formula & case & method & remark & change in the vacuum level from the unmodified surface, with potentials aligned deep in the slab [eV] \\
\hline
fluorinated bixbyite In$_{2}$O$_{3}$(111) (3.4 bridging F/nm²) after adsorption of 3.4 HF/nm² & 1.78 nm² surface cell & HSE06//r²SCAN+rVV10 & a rebuilt layer, which a real surface needn't reach & 0.22 \\
rearranged variant of OH/a-InGaZnO$_{4}$ after 6.9 Cl-for-OH substitutions per nm² & 1.16 nm² surface cell & RPBE//r²SCAN+rVV10 & a rebuilt layer, which a real surface needn't reach; one patch of a glass that a learned potential made & 1.57 \\